Simulation summary

formula & symmetry & functional & result \\
\hline
Ta5SnB2 & I4/mcm & r2SCAN & mean Ta Bader volume 15.3 Å³; mean Sn Bader volume 21.7 Å³; mean B Bader volume 11.4 Å³ \\
Rb2(O2)Br2 & P-3m1 & r2SCAN+rVV10 & principal EFG component V$_{zz}$ at the Rb site -1.22 ×10²¹ V/m²; rubidium electric field gradient (EFG) asymmetry parameter 0.02; Rb quadrupolar coupling constant C$_{Q}$ (absolute value) 3.95 MHz; maximum rubidium nuclear quadrupole resonance (NQR) frequency 1.97 MHz; principal EFG component V$_{zz}$ at the Br site 0.34 ×10²¹ V/m²; bromine electric field gradient (EFG) asymmetry parameter 0.08 \\